{"compound": "Zn2CsP2(211) surface", "space_group": "I4/mmm", "method": "r2SCAN", "work function φ [eV]": 3.91}